First-principles data

At the SG4 level, Hf2ZrPt3Ni3Zn3 in Imm2, #44 (remark: doubtful: the cell and its end members may not have kept one structure) shows a mixing energy relative to HfPtNiZn and ZrPtNiZn in the F-43m structure of -0.050 meV atom⁻¹.